rev-vdW-DF2 predicts that Bi$_{2}$GeTe$_{4}$ (#160) (remark: doubtful: the gap is so narrow that the bands may be inverted) has a mean electron effective mass of 0.12 m_e. SCAN predicts that GeSb$_{2}$SeTe$_{3}$ (#160) (remark: doubtful: the gap is so narrow that the bands may be inverted) has a mean electron effective mass of 0.12 m_e. PBE gives ordered In$_{0.5}$Al$_{1.5}$O$_{3}$ (#146) a mean electron effective mass of 0.35 m_e. PBEsol gives NbO$_{4}$Y (#13) (remark: doubtful) a mean electron effective mass of 1.79 m_e. optB88-vdW predicts that PtS$_{4}$Sn (#12) has a mean electron effective mass of 0.40 m_e. MS2 gives GePb$_{4}$SeTe$_{4}$ (#160) (remark: doubtful) a mean electron effective mass of 0.13 m_e. r2SCAN gives Zr2SnSiO8 (P-1) (remark: doubtful) a mean electron effective mass of 1.21 m_e. PBEsol predicts that GaInN$_{8}$Sc$_{4}$Y$_{2}$ (#42) has a mean electron effective mass of 0.26 m_e. PBE predicts that Cs$_{2}$FH (#166) has a mean electron effective mass of 0.55 m_e. LDA gives I-Cu$_{2}$S$_{4}$W (remark: doubtful) a mean electron effective mass of 1.07 m_e. PBEsol gives Cl$_{8}$K$_{6}$Mn (#225) (remark: doubtful) a mean electron effective mass of 8.66 m_e. PBEsol gives CdMgO$_{12}$Si$_{4}$Sn$_{2}$ (#5) a mean electron effective mass of 0.74 m_e. PBE gives K2Na5AgSe4 (Cm) a mean electron effective mass of 0.19 m_e. PBE predicts that YScIn2N4 (Cm) has a mean electron effective mass of 0.16 m_e. PBEsol gives GeHfO$_{8}$Sn$_{2}$ (#10) a mean electron effective mass of 0.25 m_e. r2SCAN+rVV10 gives HfS$_{10}$Sn$_{4}$ (#12) (remark: doubtful) a mean electron effective mass of 0.65 m_e.